{"formula": "monoclinic HfO2, space group P21/c, with Y on 6.25% and Nb on 6.25% of cation sites", "case": "epitaxially strained to the (001) plane of the polar phase at -2% biaxial strain, in its own lowest-energy orientation, single Hf28Y2Nb2O64 SQS", "xc": "r2SCAN+rVV10", "remark": "not checked against measurements", "computed band gap (counting any defect levels) [eV]": 3.60}
{"formula": "Hf0.5Zr0.5O2 in the monoclinic P21/c phase with cation-site fractions of 12.5% La and 6.25% Si and a compensating O-site vacancy fraction of 3.12%", "case": "0 GPa, Hf13Zr13La4Si2O62 quasirandom supercell, single configuration", "xc": "HSE06 on r2SCAN+rVV10 geometries", "remark": "not checked against measurements", "highest filled level relative to the polar Pca21 phase's (aligned at the anions) [eV]": -0.12, "lowest empty level relative to the polar Pca21 phase's (aligned at the anions) [eV]": -0.03}
{"formula": "clean Al(111) surface", "case": "N atom (in C2H6N; bonded to 2 C, and to 2 Al of the surface) of the adsorbed product of the step SiMe3* → SiMe2* + Me* (earlier: SiMe3(NMe2) dissociates at its bond to NMe2), 0.91 nm⁻² coverage", "xc": "r2SCAN+rVV10", "remark": "the product may have lower forms", "bond length N-C [Å]": 1.48, "bond length N-Al (to the surface) [Å]": 2.00, "height above the adsorbate-free surface's top heavy atom [Å]": 2.3}
{"formula": "Si(CH3)2(CHCH2) adsorbate on the aluminum-terminated (001) face of θ-CuAl2", "xc": "rev-vdW-DF2", "shortest bond from adsorbate C to surface Al [Å]": 2.02, "shortest bond from adsorbate Si to surface Al [Å]": 2.47, "C-C bond length within the adsorbate [Å]": 1.54, "longest C-Si bond length within the adsorbate [Å]": 1.90}